Calculated properties

r2SCAN+U run on CrMn3O6(01-12) surface (R-3, no. 148), O termination above O and Mn finished: site-projected magnetic moment of the outermost Mn atoms = 3.23 μB, site-projected magnetic moment of the outermost Cr atoms = 2.33 μB